| compound | symmetry | case | method | remark | result | experimental value |
|---|---|---|---|---|---|---|
| NbNO$_{5}$ | P4/nmm | - | rSCAN | - | harmonic average of the effective mass of holes over crystal directions 2.118 m_e | - |
| AlN | Fm$\bar{3}$m | under uniaxial strain of +0.75% in the [001] direction | DFT (PBEsol) | - | harmonic average of the effective mass of holes over crystal directions 0.667 m_e; energy relative to the unstrained structure 0.530 meV/atom; σ$_{uniaxial}$ (tensile > 0) 2.709 GPa | - |
| Cd$_{4}$Pb$_{2}$Se$_{3}$Te$_{3}$ | Cm | P = 1.5 GPa | r2SCAN-L | - | harmonic average of the effective mass of holes over crystal directions 0.757 m_e | - |
| AuCuBa$_{4}$As$_{2}$ | P4/mmm | - | LDA+U | doubtful: the gap is so narrow that the bands may be inverted | harmonic average of the effective mass of holes over crystal directions 0.164 m_e | - |
| C$_{16}$H$_{48}$Ge$_{4}$Ga$_{2}$P$_{2}$ | P$\bar{1}$ | - | r2SCAN+rVV10 | doubtful | harmonic average of the effective mass of holes over crystal directions 3.595 m_e | - |
| C$_{4}$H$_{3}$BrN$_{2}$ | P2$_{1}$/c | P = 3 GPa | MS-B86bl | - | harmonic average of the effective mass of holes over crystal directions 1.571 m_e | - |
| La4SnPbO10 | P2/m | +1.5% uniaxial strain along [010] | r2SCAN meta-GGA | - | harmonic average of the effective mass of holes over crystal directions 1.879 m_e; energy relative to the unstrained structure 2.190 meV/atom; σ$_{uniaxial}$ (tensile > 0) 3.354 GPa | - |
| Nb$_{2}$SrO$_{6}$ | P$\bar{3}$1m | -0.8% isotropic strain within the (0001) plane | HSE06 hybrid DFT | doubtful | harmonic average of the effective mass of holes over crystal directions 1.299 m_e | - |
| Pb3Hg2Sn3S8 | Cm | - | DFT (PBEsol) | doubtful: the gap is so narrow that the bands may be inverted | harmonic average of the effective mass of holes over crystal directions 0.310 m_e | - |
| Mg$_{4}$Se$_{2}$I$_{3}$Br | Cm | - | r2SCAN+D3(BJ) | - | harmonic average of the effective mass of holes over crystal directions 0.605 m_e; Voigt–Reuss–Hill shear modulus 14.82 GPa; E$_{Hill}$ 37.17 GPa; ν$_{H}$ 0.254 | - |
| 21R-SiC | R3m | under +6.75% shear between [1$\bar{1}$00] and [0001] | DFT (PBEsol) | - | harmonic average of the effective mass of holes over crystal directions 0.568 m_e; energy relative to the unstrained structure 23.61 meV/atom; shear stress 10.78 GPa | unstrained SiC (alpha, wurtzite, P63mc): hole mass 1 m_e (300 K) |
| BiS$_{2}$ | C2/m | - | MGGAC | doubtful | harmonic average of the effective mass of holes over crystal directions 0.495 m_e | - |
| InS | P63/mmc | at 2 GPa | rev-vdW-DF2 | - | harmonic average of the effective mass of holes over crystal directions 0.221 m_e | - |
| Al$_{6}$N$_{5}$As | R3 | +0.5% isotropic strain within the (0001) plane | DFT (PBEsol) | - | harmonic average of the effective mass of holes over crystal directions 0.770 m_e; energy relative to the unstrained structure 0.642 meV/atom; average in-plane stress (σ$_{xx}$ + σ$_{yy}$)/2 (tensile > 0) 1.762 GPa | - |
| SrTeWO$_{6}$ | P3 | constrained to the BaTeWO$_{6}$ lattice | MS2 | doubtful | harmonic average of the effective mass of holes over crystal directions 5.294 m_e | - |
| MoAl$_{6}$O$_{12}$ | R$\bar{3}$ | - | DFT (PBEsol) | doubtful | harmonic average of the effective mass of holes over crystal directions 1.002 m_e | - |
| Zn$_{4}$Cd$_{3}$HgTe$_{8}$ | R3m | - | DFT (PBEsol) | - | harmonic average of the effective mass of holes over crystal directions 0.121 m_e | - |
| Mn$_{2}$CaCs$_{2}$Te$_{4}$ | C2/m | +0.8% isotropic strain within the (010) plane | r2SCAN meta-GGA | doubtful | harmonic average of the effective mass of holes over crystal directions 0.622 m_e | - |
| C$_{6}$Cl$_{4}$S$_{4}$ | P2$_{1}$/c | - | vdW-DF-cx | - | harmonic average of the effective mass of holes over crystal directions 3.170 m_e | - |
| ordered Sr$_{0.75}$Ca$_{0.25}$O | Pm$\bar{3}$m | - | TASK | - | harmonic average of the effective mass of holes over crystal directions 1.047 m_e | - |
| C6H8B2Te4 | P-1 | - | r2SCAN+D3(BJ) | - | harmonic average of the effective mass of holes over crystal directions 1.438 m_e | - |
| NaHTe | P4/nmm | - | DFT-LDA | - | harmonic average of the effective mass of holes over crystal directions 0.742 m_e; median of the optical transition energies 4.971 eV | - |
| CoCsS$_{2}$ | R3m | - | DFT (PBEsol) | - | harmonic average of the effective mass of holes over crystal directions 1.799 m_e; Voigt–Reuss–Hill shear modulus 42.07 GPa; E$_{Hill}$ 105.8 GPa; elastic constant C$_{11}$ 145.4 GPa; elastic constant C$_{12}$ 49.91 GPa | - |
| Hg3Mg5S7Se | P3m1 | - | GLLB-SC | - | harmonic average of the effective mass of holes over crystal directions 0.471 m_e | - |
| La2BiAlO6 | I4/m | - | DFT (PBEsol) | - | harmonic average of the effective mass of holes over crystal directions 2.785 m_e; median of the optical transition energies 6.737 eV | - |
| LiSbO$_{2}$ | P2$_{1}$/m | - | DFT-LDA | - | harmonic average of the effective mass of holes over crystal directions 1.065 m_e | - |
| CO2 | Pnma | at 1.5 GPa | r2SCAN meta-GGA | - | harmonic average of the effective mass of holes over crystal directions 3.605 m_e | - |
| C$_{6}$H$_{3}$Cl$_{3}$ | C2/c | P = 2 GPa | rVV10 | - | harmonic average of the effective mass of holes over crystal directions 1.505 m_e | - |
| trirutile-type Ta$_{2}$MgO$_{6}$ | - | under uniaxial strain of -3% in the [110] direction | r2SCAN meta-GGA | - | harmonic average of the effective mass of holes over crystal directions 1.828 m_e; energy relative to the unstrained structure 12.71 meV/atom; σ$_{uniaxial}$ (tensile > 0) -12.14 GPa | - |
| AlB4P3As2 | R3m | - | GFN1-xTB (tight binding) | - | harmonic average of the effective mass of holes over crystal directions 0.341 m_e; Voigt–Reuss–Hill shear modulus 80.71 GPa; E$_{Hill}$ 199.7 GPa; elastic constant C$_{11}$ 254.3 GPa; elastic constant C$_{12}$ 58.18 GPa | - |
| anorpiment (As$_{2}$S$_{3}$) | - | P = 0.5 GPa | PBEsol+D3(BJ) | doubtful: it relaxed to a cell whose proportions differ from the given one's by over 8% | harmonic average of the effective mass of holes over crystal directions 0.919 m_e | - |
| CdCu$_{2}$SiSe$_{2}$Te$_{2}$ | C2 | - | r2SCAN meta-GGA | - | harmonic average of the effective mass of holes over crystal directions 0.226 m_e | - |